Simulation summary

At the r2SCAN meta-GGA level, RbMnOSe (Pmmn, No. 59) shows a Mn-3d N(E_F) per eV per Mn atom of 0.16, an O-2p N(E_F) per eV per O atom of 0.11 and a Se-4p N(E_F) per eV per Se atom of 0.16. According to r2SCAN meta-GGA, YFeCoGe2 (I-4m2, No. 119) has an Y-4d N(E_F) per eV per Y atom of 0.24, a Fe-3d N(E_F) per eV per Fe atom of 0.59, a Co-3d N(E_F) per eV per Co atom of 0.46, a Ge-4s N(E_F) per eV per Ge atom of 0.013 and a Ge-4p N(E_F) per eV per Ge atom of 0.069.